Calculated properties

At the SevenNet-l3i5 (machine-learned potential) level, Na3Ta2NbO9 in P-3m1 shows a formation energy of -2.6 eV per atom. According to GGA-PBEsol, Fe2SnSi in P-6m2 has a formation energy of -0.1 eV per atom. According to GGA-PBEsol, carbon dioxide in P6322 has a formation energy of -0.8 eV per atom. At the LDA level, TiMo4Te6Se4 in P3m1 (remark: doubtful: it includes the strain energy of another functional's geometry) shows a formation energy of -0.3 eV per atom. According to GGA-PBEsol, TiSn3O8 in P2 has a formation energy of -2.1 eV per atom. According to RPBE, Ge3Si3N8 in R3 (remark: doubtful: it includes the strain energy of another functional's geometry) has a formation energy of -0.3 eV per atom. According to LDA, Mg3Cd5Te8 in Amm2 (Amm2 order with 54% unlike pairs) has a formation energy of -0.5 eV per atom. At the GGA-PBE level, KRbH2 in P4/mmm shows a formation energy of -0.1 eV per atom.